At the r²SCAN+rVV10 level, GeTe₃ (101̄1) [P3̄m1] shows a specific surface energy of 0.30 J/m^2.
At the DFT-r2SCAN level, OsIr3Al5 [Cmmm] shows a ρ of 12.30 g/cc, a formation energy with respect to competing phases of 43 meV/atom, a cohesive energy of the solid of 6.14 eV/atom and a DOS(EF) of 0.26 per eV per atom.